DFT results

| compound | case | functional | remark | thermochemical threshold energy at 0 K [eV] |
|---|---|---|---|---|
| gas-phase dissociative electron attachment e⁻ + TeH(OSiMe3) → TeH + OSiMe3⁻ | - | B2GP-PLYP-D3(BJ)//ωB97X-D3(BJ) | not checked against measurements | -0.26 |
| reaction ZrH3Cl(g) + e⁻ → ZrH3⁻(g) + Cl(g) | - | CCSD(T)//ωB97X-D3(BJ) | not checked against measurements; a ground state's spin is unsure | 4.58 |
| gas-phase dissociative ionization e⁻ + nPr → C2H5 + CH2⁺ + 2 e⁻ | parent molecule: propyl radical | ωB97M-V//ωB97X-D3(BJ) | not checked against measurements | 14.47 |
| the gas-phase dissociative electron attachment e⁻ + BH3(NHMe2) → BH2(NHMe2) + H⁻ | - | PBE0-D3(BJ)//ωB97X-D3(BJ) | not checked against measurements | 3.56 |
| gas-phase ion-pair formation e⁻ + Ta(NtBu)(NMe2) → Ta(NtBu)⁺ + NMe2⁻ + e⁻ | - | ωB97M-V//ωB97X-D3(BJ) | not checked against measurements; a ground state's spin is unsure; spin-contaminated | 10.08 |
| gas-phase ion-pair formation e⁻ + Zn(OH)(iPr-amd) → Zn(OH)⁻ + iPr-amd⁺ (rearranged) + e⁻ | iPr-amd: N,N'-diisopropylacetamidinato | r²SCAN-D4//ωB97X-D3(BJ) | not checked against measurements | 7.76 |
| reaction Ni(CO)3(OH2)(g) + e⁻ → Ni(CO)3⁻(g) + H2O(g) | - | PBE0-D3(BJ)//ωB97X-D3(BJ) | not checked against measurements | -1.01 |
| gas-phase electron-impact dissociative ionization Hf(OH)3 + e⁻ → OH⁺ + Hf(OH)2 + 2e⁻ | - | CCSD(T)//ωB97X-D3(BJ) | not checked against measurements | 18.27 |
| gas-phase dissociative ionization e⁻ + GeMe3(vinyl) → GeMe3⁺ + C2H3 + 2 e⁻ | - | PBE0-D3(BJ)//ωB97X-D3(BJ) | not checked against measurements | 9.93 |
| electron-impact dissociative attachment of NbCl5(OH2) gas forming NbCl4(OH2) and Cl⁻ | - | r²SCAN-D4//ωB97X-D3(BJ) | not checked against measurements | -0.44 |
| dissociative attachment reaction e⁻ + (CF3)2CHOH(g) → CF3CHOH⁻(g, rearranged) + CF3(g) | parent molecule: hexafluoroisopropanol | PBE0-D3(BJ)//ωB97X-D3(BJ) | not checked against measurements | 1.28 |
| the gas-phase dissociative ionization e⁻ + TeOCl2 → TeCl2 + O⁺ + 2 e⁻ | - | ωB97M-V//ωB97X-D3(BJ) | not checked against measurements | 17.32 |